Calculations on LaYAl2O6 in I-42m with DFT (PBEsol) yield a hole mass (harmonic mean over directions) of 1.074 m_e.
With DFT (PBEsol), we obtain for ZnSnN2 in #166 (using the ZnGeN2 cell parameters) (remark: doubtful) a hole mass (harmonic mean over directions) of 0.436 m_e.